Computed values

At the HSE06 level, the (100) facet of PdCu5 in Cmmm, No. 65 (5.5 Å thick layer) shows a work function of 4.5 eV. According to HSE06, the (11-20) facet of Pd2Te3 in R-3, No. 148 (10.6 Å thick layer) has a work function of 5.1 eV. According to HSE06, the (001) facet of V2Al3 in P4_132, No. 213 (8.3 Å thick layer) has a work function of 4.3 eV. At the WC level, a (110) film of NiFe (about 9 Å thick ({100} on the underlying cubic axes)) shows a work function of 4.7 eV. At the PBEsol level, the (001) facet of Ni2Cu in I4_1/amd, No. 141 (10.5 Å thick layer) shows a work function of 5.0 eV. At the r2SCAN level, the (010) facet of Nb3B4 in Immm, No. 71 (8.2 Å thick layer) shows a work function of 4.4 eV. As measured, Nb3B4 (Immm) has a work function of 3.88 eV (extrapolated to 0 K from linear high-temperature dependence). According to rev-vdW-DF2, the (010) facet of La2PtSn2 in C2/m, No. 12 (4.6 Å thick layer) has a work function of 3.1 eV. According to HSE03, the (110) facet of Sc2RuSn in P4/mmm, No. 123 (6.8 Å thick layer) has a work function of 4.0 eV. At the PBEsol level, In substituting for W in a sheet of WMoSSe3 (1 in 6) (remark: doubtful) shows a work function of 5.4 eV. According to GAM, the (100) facet of MoPt4 in I4/m, No. 87 (15.5 Å thick layer) has a work function of 5.0 eV. At the r²SCAN+D3(BJ) level, a 2D slab of V2MoTe6 in C2/m, No. 12 (1 layer thick) shows a work function of 4.8 eV. According to HSE06, the (010) facet of YPt2In in P2_1/m, No. 11 (8.7 Å thick layer) has a work function of 4.1 eV. At the GAM level, the (010) facet of Au4Cu5Zn in C2/m, No. 12 (5.8 Å thick layer) shows a work function of 4.5 eV. According to PBEsol, the (10-10) surface of NaLuO2 in R-3m (4.8 Å film) has a work function of 3.5 eV. According to HSE06, a (11-20) film of Pd2AsTe (about 8 Å thick, with S for the outermost Te) has a work function of 5.2 eV. According to SOGGA, the (110) surface of HfZr2Zn3 in P4/mmm (4.6 Å film) (remark: doubtful: the cell's symmetry or starting geometry may have kept it from a lower structure) has a work function of 4.1 eV. At the r²SCAN+D3(BJ) level, the (10-10) surface of YRh2Sn in P63/mmc (11.5 Å film) shows a work function of 3.8 eV. According to LDA+SOC, the (010) facet of BaAg2VS4 in I222, No. 23 (3.5 Å thick layer) has a work function of 4.4 eV. At the LDA level, a (100) thin film of YHfSb (thickness ≈ 8 Å, indices referred to the ordered cell) shows a work function of 3.9 eV. According to r²SCAN-L, the (10-11) surface of PdAg3 in P63/mmc (10.1 Å film) has a work function of 4.4 eV. At the PBEsol level, the (11-20) facet of PtAgBi6 in R-3, No. 148 (10.5 Å thick layer) shows a work function of 4.1 eV. According to vdW-DF-cx, the (001) facet of Ru4Ni in Immm, No. 71 (19.6 Å thick layer) has a work function of 4.2 eV. According to BEEF-vdW, the (101) facet of V5Pt4Ni in P4/mmm, No. 123 (5.3 Å thick layer) has a work function of 4.8 eV. According to PBEsol, the (110) surface of Co2GaAl in Fm-3m (4.0 Å film) has a work function of 4.7 eV. At the r2SCAN level, the (100) surface of CaTi2Ir2 in I4/mmm (4.2 Å film) shows a work function of 3.3 eV. At the HISS level, the (001) facet of VMo2 in I4/mmm, No. 139 (9.2 Å thick layer) shows a work function of 4.0 eV. At the r2SCAN level, the (010) surface of Ti5CrN6 in C2/m (13.3 Å film) (remark: not the ground state) shows a work function of 3.1 eV. At the PBEsol level, the (101) facet of Fe2CoB2 in P4/mbm, No. 127 (3.8 Å thick layer) shows a work function of 4.7 eV. At the PBEsol level, the (100) facet of NbWB in Cmcm, No. 63 (9.7 Å thick layer) shows a work function of 4.3 eV. At the r2SCAN level, the (10-11) facet of La6Al7 in R-3m, No. 166 (9.9 Å thick layer) shows a work function of 2.8 eV. According to LDA, the (100) surface of Y2Mo2Ge2C in C2/m (13.7 Å film) has a work function of 3.8 eV. According to HSE06, the (101) facet of BaMn2Bi2 in I4/mmm, No. 139 (8.6 Å thick layer) (remark: not the ground state) has a work function of 4.0 eV.